Calculated properties

Calculations on cubic Sn₇Si in P-43m with GFN1-xTB (tight binding) yield an average volume per atom of 32.5 A^3/atom.